Simulation summary

[hybrid DFT (HSE06)] La3YLu2Se3S3 (Cm): density of states within about 0.4 eV of the Fermi energy = 0.342 states/eV per atom, mixing enthalpy with respect to R3m LaYSeS and R3m LaLuSeS = 0.943 meV/atom
[r2SCAN+D3(BJ)] SnZr₃Se₈ (No. 166): density of states within about 0.4 eV of the Fermi energy = 0.176 states/eV per atom, Γ-point frequency of the computational cell's topmost phonon branch = 256.6 1/cm, mixing enthalpy with respect to R-3m SnSe₂ and R-3m ZrSe₂ = 43.95 meV/atom
[r2SCAN+rVV10] Sn₃Co₆TiZr₂ (No. 71): density of states within about 0.4 eV of the Fermi energy = 0.260 states/eV per atom, spin polarisation near the Fermi level = 57.35 %, maximum site-projected spin moment = 1.244 μ_B
[HSE12s+SOC] SnPtBaGe₂ (No. 42) (remark: doubtful: the average over energy may be far from the value at the Fermi level itself, and can even change the other way): density of states within about 0.4 eV of the Fermi energy = 0.301 states/eV per atom